Mg3SeTe2 (Imm2, #44)
functional: PBE
electron effective mass: 0.18 m_e

ordered Ga0.8Al0.2P0.4As0.6 (R3m, #160)
functional: LDA
electron effective mass: 0.08 m_e

NbO4Y (P-4m2, #115)
functional: revPBE
remark: doubtful
electron effective mass: 0.65 m_e

Cu2Cd3P10 (R3m), -1% uniaxial strain along [1-100]
functional: PBEsol
remark: doubtful
electron effective mass: 0.23 m_e

ZnSiN2 (R3m)
functional: revPBE
electron effective mass: 0.19 m_e

ordered Sn0.5Ge1.5SiN4 (Pm, #6), (001) in-plane biaxial strain of +1%
functional: PBEsol
electron effective mass: 0.30 m_e

GeSi3 (Cm)
functional: GFN1-xTB (tight binding)
remark: doubtful
electron effective mass: 0.40 m_e

S4SnTi (P3m1, #156)
functional: PBE
electron effective mass: 0.86 m_e

Ga5InN6 (Cm, #8), +2% uniaxial strain parallel to [100]
functional: PBEsol
electron effective mass: 0.13 m_e

ordered GeS0.25Se0.5Te0.25 (Pm, #6)
functional: LDA
remark: doubtful
electron effective mass: 0.21 m_e

Cd4HfO8Sn (P2/m, #10), under 7.5 GPa pressure
functional: PBEsol
electron effective mass: 0.19 m_e

ordered In0.2Ga0.2Al0.6P (Imm2, #44), (010) in-plane biaxial strain of -2.4%
functional: PBEsol
electron effective mass: 0.37 m_e

GaLiS2 (P2_1, #4)
functional: PBE
electron effective mass: 0.39 m_e

Ga6Al2NP7 (Pm), +0.8% biaxial strain in the (100) plane
functional: PBE
electron effective mass: 0.14 m_e

pyrochlore O7Pb2Ta2 (Fd-3m, #227), under 12 GPa pressure
functional: r2SCAN
electron effective mass: 0.90 m_e

HfMgO6SiZn (R3, #146)
functional: PBE
electron effective mass: 0.41 m_e

BiCuF4 (R-3m, #166), under 5 GPa pressure
functional: r2SCAN
electron effective mass: 1.09 m_e

ordered Al0.75In0.25N (Cm, #8)
functional: r2SCAN
electron effective mass: 0.26 m_e

ordered Sc0.6In0.4N (I4/mmm, #139)
functional: PBE
electron effective mass: 0.31 m_e

GeSi3O8 (P3), -0.8% uniaxial strain along [0001]
functional: LDA
electron effective mass: 1.38 m_e

O8Si3Ti (P3m1, #156), (10-10) in-plane biaxial strain of +1.5%
functional: optB88-vdW
remark: doubtful
electron effective mass: 5.04 m_e

ScYAl2N4 (P-42m)
functional: rVV10
electron effective mass: 0.42 m_e

ordered W0.25Mo0.75O3 (Pm, #6)
functional: PBE
electron effective mass: 0.87 m_e

In3GaSe4 (P3m1)
functional: PBE+D3(BJ)
electron effective mass: 0.08 m_e